DFT results

[HSE06 ΔSCF on r²SCAN+rVV10 geometries] α-cristobalite SiO2 (101) with silanol number α_OH = 4.9 nm⁻² (single silanols), C atom (in C13H17O4Zr; bonded to H, 2 C and Zr; C-C 1.41 to 1.42 Å, C-Zr 2.52 Å; one of 4 alike) of the adsorbed product of the step O-Zr(MeCp)2(OMe)* + O3 → O-Zr(MeCp)(OMe)(MeCpO3)* (earlier: Zr(MeCp)2Me(OMe) binds at O-H and loses Me as CH4), adsorbed at an areal density of 0.61/nm² (remark: not checked against measurements; the product may have lower forms): core-level C 1s binding-energy shift (relative to C bonded to H, 2 C and Zr in gaseous Zr(MeCp)2Me(OMe), a mean over 4 such atoms) = 0.90 eV
[r²SCAN ΔSCF on r²SCAN+rVV10 geometries] fluorinated m-HfO2(-111) slab with 18.3 F atoms per nm² of surface, C atom (bonded to 3 H and O) of intact adsorbed SiMe3(OMe), adsorbed at an areal density of 0.76/nm² (remark: not checked against measurements; the surface is metastable, as it has a lower form; a bond of the surface opens): C 1s binding energy shift with respect to C bonded to 3 H and O in gaseous methoxytrimethylsilane = 1.33 eV, initial-state part of the C 1s shift (relative to C bonded to 3 H and O in gaseous SiMe3(OMe)) = 2.41 eV, final-state (screening) part of the C 1s shift (relative to C bonded to 3 H and O in gaseous SiMe3(OMe)) = -1.08 eV